Calculated properties

At the r2SCAN with HSE06 band edges level, Si vacancy in Ge7Si9 (space group Pm) (site 1a at 0.13 0 0.12, in the growth that favours it most) shows a ΔHf (EF = E_VBM + Eg/2) of 3.04 eV.
At the r2SCAN level, a (111) slab of L12 ZrIr₃ (space group Pm3̄m) (terminated by ZrIr₃ over ZrIr₃) shows an outward relaxation of surface Zr atoms relative to the slab center of -0.01 angstrom and an outward relaxation of surface Ir atoms relative to the slab center of -0.09 angstrom.
According to r2SCAN with HSE06 band edges, a Se_S center in Cu₂B₂SeS₃ (space group C2) (4c position, (x, y, z) = (0.25, 0.77, 0.31), growth chemical potentials minimizing the defect's E_form) has a ΔHf (EF = E_VBM + Eg/2) of 0.16 eV.
According to HSE06, an As_Te-Vac_Cd pair in sphalerite-type CdTe (remark: As_Te–v_Cd can rearrange into a lower defect) has a pair binding energy (positive means attraction) for As_Te⁻¹ + Vac_Cd⁻¹ ⇌ (As_Te–Vac_Cd)⁻² of 0.15 eV.
At the r2SCAN+rVV10 level, GdPSeS₃ (space group P2₁/m) shows a bulk interlayer spacing of 6.85 angstrom and a shortest interatomic distance between layers of 3.61 angstrom.
At the r2SCAN level, a (111) slab of Hg₂GeO₄ (space group Fddd) (terminated by Hg over O, from the bulk band edges) shows an E_vac − E_CBM of 5.46 eV.
At the r2SCAN level, a (110) slab of ZnCN₂ (space group I4̄2d) (terminated by N over C, from the bulk band edges) shows an E_vac − E_CBM of 3.03 eV.
At the r2SCAN+rVV10 with HSE06 band edges level, a substitutional vanadium impurity at the Zn site in Cu₂ZnGeTe₃S (space group Cm) shows an unpaired electron number in the q = +1 state of 2 and an unpaired electron number in the q = 0 state of 3.
According to r2SCAN, an Al_In-C_O pair in bixbyite In₂O₃ (space group Ia3̄) has a trap level Et − Ev (+4/+2) of 1.43 eV.
At the r2SCAN+rVV10 with HSE06 band edges level, a Ce_Cd center in Mg₂Cd₂Te₃Se (space group C2) (under the most favorable growth conditions for the defect) (remark: further charges may be stable) shows a ΔHf (EF = E_VBM + Eg/2) of 1.14 eV.
According to r2SCAN, a Vac_Ag⁰ center in AgAl₃As₂Se₂ (space group P4̄m2) (Ag-rich limit) has a formation energy before geometry optimization of 0.84 eV.
According to r2SCAN with HSE06 band edges, a F_O center in Sc₂(SeO₃)₃ (space group P6₃/m) (Wyckoff position 12i (0.17, 0.75, 0.58), at the chemical potential limit that most favours the defect) has a ΔHf (EF = E_VBM + Eg/2) of 1.39 eV.